HfTaC$_2$ in P4/mmm; DFT-LDA; mean density of states in a window of roughly ±0.2 eV centred on E$_F$ 0.272 states/eV per atom; average electron speed at the Fermi level 7.869 10⁵ m/s